Calculated properties

Crystal, Symmetry, Method, Remark, Top optical phonon [cm⁻¹]
LiMgPt4, P-6, MACE-MPA-0 (machine-learned potential), without LO-TO splitting, 350